{"formula": "Sm3NbO7", "sg": "C222_1", "xc": "r²SCAN", "remark": "without LO-TO splitting", "ω_max(Γ) [cm-1]": 830}